DFT results

* 2×1-reconstructed Si(001) with all other surface sites terminated by Cl, reaction Si(SiH3)4(g) → Si(SiH3)3* + SiH3* (dissociative adsorption) at the two atoms of one dimer (bare Si and bare Si), simulation box cross-sectional area: 2.36 nm2: r²SCAN+rVV10 length of the new Si-Si bond in the product (shorter of two) 2.36 Å, length of the new Si-Si bond in the product (longer of two) 2.37 Å